{"compound": "wurtzite aluminium nitride", "space_group": "P6_3mc, No. 186", "system": "aluminum-on-nitrogen antisite, charge 0, spin 1, about C3v symmetry, nucleus: N with 4 Al at 1.87 to 1.92 Å, 3.17 Å from the atom with the most spin, mean of 6 alike", "method": "DD-PBE0 on HSE06 geometries", "remark": "the sign means little, as η is near 1", "¹⁴N nuclear quadrupole coupling constant [MHz]": 0.36}
{"compound": "beta-trisilicon tetranitride", "space_group": "P6_3/m, No. 176", "system": "antimony-for-nitrogen substitution, charge -3, spin 1/2, on the N site with 3 Si at a mean 1.74 Å, about C1 symmetry, nucleus: N with 3 Si at 1.71 to 1.78 Å, 4.25 Å from the atom with the most spin", "method": "r²SCAN on HSE06 geometries", "remark": "this charge is never the stable one", "¹⁴N nuclear quadrupole coupling constant [MHz]": -2.18, "atomic spin population (Voronoi partitioning) [electrons]": 0.043}
{"compound": "wurtzite gallium(III) nitride", "system": "gallium-on-nitrogen antisite, charge +2, spin 1, about C3v symmetry, nucleus: N with 4 Ga at 1.91 to 1.96 Å, 3.28 Å from the atom with the most spin, mean of 6 alike", "method": "r²SCAN on HSE06 geometries", "¹⁴N nuclear quadrupole coupling constant [MHz]": 0.50, "atomic spin population (Voronoi partitioning) [electrons]": 0.080}
{"compound": "sinoite (disilicon dinitride oxide)", "system": "complex formed by a fluorine-for-oxygen substitution and a silicon vacancy, charge -2, spin 1/2, about C1 symmetry, nucleus: N with 2 Si at 1.62 Å, 3.11 Å from the atom with the most spin", "method": "r²SCAN on HSE06 geometries", "remark": "the sign means little, as η is near 1", "¹⁴N nuclear quadrupole coupling constant [MHz]": -0.95}
{"compound": "monoclinic hafnium dioxide", "space_group": "P2_1/c, No. 14", "system": "complex formed by a nitrogen-for-oxygen substitution and a nitrogen-for-oxygen substitution, charge +2, spin 1, on the O site with 3 Hf at a mean 2.08 Å and the O site with 3 Hf at a mean 2.08 Å, about C1 symmetry, nucleus: N with 1 N at 1.27 Å and 2 Hf at 2.22 to 2.26 Å, part of the defect and with the most spin", "method": "r²SCAN on HSE06 geometries", "remark": "the sign means little, as η is near 1", "¹⁴N nuclear quadrupole coupling constant [MHz]": 0.94}